Computed values

Task: estimate the r2SCAN+rVV10 result for a surface Si atom (bonded to 2 O and C, and to C of the adsorbate; 1.8 Å below the adsorbate-free surface's top heavy atom) beside reacted AlMe3 (split into C2H6Al (on O) and CH3 (on Si)) on a-SiO2 (4.1 Si-CH3/nm²) (areal coverage of 0.69 per square nanometer) (remark: one small patch, and a learned potential made the glass; other products may be lower).
Answer: minimum Si–O bond length 1.64 Å, length of the longest silicon–oxygen bond 1.66 Å, r(Si-C) 1.86 Å and d(Si–C_ads) 1.86 Å